HISS+SOC run on TaCoCuAl (F-43m), (110) surface, 4.2 Å film finished: ionization potential = 4.78 eV
HSE06 run on Nb₃Ag₂ (#139), (110) facet, slab thickness = 7.1 Å finished: calculated electronic band gap = 0.00 eV